compound & space group & system & method & result & lab value \\
\hline
Zn$_{3}$Sb$_{2}$As$_{4}$ & #4 & - & r2SCAN+rVV10 & density 5.51 g cm⁻³; E$_{hull}$ (compound itself excluded from the hull) 2 meV/atom; atomisation energy per atom 2.70 eV per atom & - \\
Ni$_{2}$CuSi$_{2}$ & #11 & - & r2SCAN & density 6.58 g cm⁻³; E$_{hull}$ (compound itself excluded from the hull) 61 meV/atom; atomisation energy per atom 4.83 eV per atom; total DOS at the Fermi energy 0.28 per eV per atom & - \\
Co$_{21}$Ga$_{2}$B$_{6}$ & #225 & - & r2SCAN & density 8.53 g cm⁻³; E$_{hull}$ (compound itself excluded from the hull) 33 meV/atom; atomisation energy per atom 5.01 eV per atom; total DOS at the Fermi energy 0.89 per eV per atom & - \\
Hf2TeO6 & P21/c & - & r2SCAN+rVV10 & density 8.42 g cm⁻³; E$_{hull}$ (compound itself excluded from the hull) 20 meV/atom; atomisation energy per atom 6.60 eV per atom & - \\
HfO(CO3) & P-6m2 & - & r2SCAN+rVV10 & density 5.60 g cm⁻³; E$_{hull}$ (compound itself excluded from the hull) 177 meV/atom; atomisation energy per atom 6.75 eV per atom & - \\
Na2Si2O5·10H2O & C2 & no spin & r2SCAN+rVV10 & density 1.92 g cm⁻³; atomisation energy per atom 4.04 eV per atom & - \\
Sc$_{3}$B$_{4}$C & #8 & - & r2SCAN & density 3.73 g cm⁻³; atomisation energy per atom 6.34 eV per atom; total DOS at the Fermi energy 0.294 per eV per atom & - \\
SiO2 & C2/m & no spin & r2SCAN+rVV10 & density 2.42 g cm⁻³; atomisation energy per atom 6.52 eV per atom & SiO2 (hexagonal): density = 2650 kg/m³ (298 K); SiO2 (quartz, P3121): cohesive energy = 434 kcal/mol, or 6.27 eV per atom \\
Ni$_{5}$SbSe$_{2}$ & #139 & - & r2SCAN & density 7.52 g cm⁻³; E$_{hull}$ (compound itself excluded from the hull) -8 meV/atom; atomisation energy per atom 4.11 eV per atom; total DOS at the Fermi energy 0.63 per eV per atom & - \\
Nb$_{3}$V$_{2}$Ge & #11 & - & r2SCAN & density 7.82 g cm⁻³; E$_{hull}$ (compound itself excluded from the hull) 39 meV/atom; atomisation energy per atom 5.67 eV per atom; total DOS at the Fermi energy 0.75 per eV per atom & - \\
Mn$_{4}$Si$_{2}$B & #139 & - & r2SCAN & density 5.07 g cm⁻³; E$_{hull}$ (compound itself excluded from the hull) 263 meV/atom; atomisation energy per atom 4.20 eV per atom; total DOS at the Fermi energy 0.43 per eV per atom & - \\
Ag$_{4}$CoS$_{3}$ & #14 & - & r2SCAN+rVV10 & density 7.03 g cm⁻³; E$_{hull}$ (compound itself excluded from the hull) 74 meV/atom; atomisation energy per atom 3.53 eV per atom; total DOS at the Fermi energy 0.11 per eV per atom & - \\
ordered LaFe$_{2}$Sn$_{0.5}$Ge$_{1.5}$ & #38 & - & PBEsol & density 7.84 g cm⁻³; E$_{hull}$ (compound itself excluded from the hull) 77 meV/atom; total DOS at the Fermi energy 0.80 per eV per atom & - \\
CuSi3 & R-3m & - & r2SCAN & density 3.46 g cm⁻³; E$_{hull}$ (compound itself excluded from the hull) 42 meV/atom; atomisation energy per atom 4.46 eV per atom; total DOS at the Fermi energy 0.08 per eV per atom & - \\
Al$_{2}$C & #166 & ISPIN = 1 & r2SCAN & density 2.76 g cm⁻³; atomisation energy per atom 4.96 eV per atom; total DOS at the Fermi energy 0.16 per eV per atom & - \\
Fe$_{2}$Ga$_{2}$Te$_{5}$ & #5 & - & r2SCAN+rVV10 & density 5.84 g cm⁻³; E$_{hull}$ (compound itself excluded from the hull) 16 meV/atom; atomisation energy per atom 3.40 eV per atom & - \\
Rb$_{3}$Al$_{3}$Si$_{20}$ & #223 & - & LAK & density 2.59 g cm⁻³; E$_{hull}$ (compound itself excluded from the hull) -13 meV/atom & - \\
PtAg & #194 & - & r2SCAN & density 15.68 g cm⁻³; atomisation energy per atom 4.35 eV per atom; total DOS at the Fermi energy 0.39 per eV per atom & - \\
ZrW2O7 & P21/c & - & r2SCAN+rVV10 & density 8.39 g cm⁻³; E$_{hull}$ (compound itself excluded from the hull) 46 meV/atom; atomisation energy per atom 6.96 eV per atom; total DOS at the Fermi energy 0.14 per eV per atom & - \\
Mg2Ta13Sb20 & C2/m & no spin & r2SCAN+rVV10 & density 10.44 g cm⁻³; atomisation energy per atom 4.95 eV per atom; total DOS at the Fermi energy 0.253 per eV per atom & - \\
Mn$_{4}$OsIr$_{2}$Ga & #123 & - & r2SCAN & density 13.02 g cm⁻³; E$_{hull}$ (compound itself excluded from the hull) -5 meV/atom; atomisation energy per atom 5.13 eV per atom; total DOS at the Fermi energy 0.45 per eV per atom & - \\
In2Ge & P-3m1 & - & r2SCAN & density 6.68 g cm⁻³; atomisation energy per atom 2.79 eV per atom; total DOS at the Fermi energy 0.39 per eV per atom & - \\
Nb$_{4}$Si & #148 & - & PBEsol & density 8.04 g cm⁻³; total DOS at the Fermi energy 0.85 per eV per atom & Nb4Si (hexagonal): density = 8.01 g/cm³ (theoretical density) \\
BaCdSb$_{2}$ & #131 & - & r2SCAN & density 5.88 g cm⁻³; E$_{hull}$ (compound itself excluded from the hull) 144 meV/atom; atomisation energy per atom 2.68 eV per atom; total DOS at the Fermi energy 0.40 per eV per atom & BaCdSb2 (SrZnBi2 type, I4/mmm): density = 6.56 g/cm³ (single crystal, X-ray density, X-ray diffraction) \\
pyrochlore Tb$_{2}$Ru$_{2}$O$_{7}$ & - & - & r2SCAN+U & density 7.94 g cm⁻³; E$_{hull}$ (compound itself excluded from the hull) -53 meV/atom & - \\
MgSe & #70 & ISPIN = 1 & r2SCAN & density 2.65 g cm⁻³; atomisation energy per atom 3.45 eV per atom & MgSe (phase not stated): cohesive energy = 3.43 eV per atom (heats of formation); MgSe (rock salt, Fm-3m): density = 4.2 g/cm³ \\
Ba$_{2}$Co$_{6}$Pt$_{3}$O$_{14}$ & #166 & - & r2SCAN+U & density 7.66 g cm⁻³ & - \\
MnRuO$_{3}$(SO$_{4}$) & #2 & - & r2SCAN+U+rVV10 & density 4.31 g cm⁻³; E$_{hull}$ (compound itself excluded from the hull) 58 meV/atom; total DOS at the Fermi energy 0.07 per eV per atom & - \\
BaCrMoTe$_{4}$ & #2 & - & r2SCAN & density 5.94 g cm⁻³; E$_{hull}$ (compound itself excluded from the hull) 110 meV/atom; atomisation energy per atom 3.66 eV per atom & - \\
CaSeO$_{3}$ & #11 & - & r2SCAN+U & density 4.02 g cm⁻³ & - \\
Ca$_{2}$Ni$_{7}$ & #166 & - & r2SCAN & density 6.51 g cm⁻³; E$_{hull}$ (compound itself excluded from the hull) -3 meV/atom; atomisation energy per atom 4.19 eV per atom; total DOS at the Fermi energy 0.72 per eV per atom & - \\
Th2BeSi3 & Fmmm & - & r2SCAN & density 7.85 g cm⁻³; E$_{hull}$ (compound itself excluded from the hull) 9 meV/atom; atomisation energy per atom 5.60 eV per atom; total DOS at the Fermi energy 0.85 per eV per atom & - \\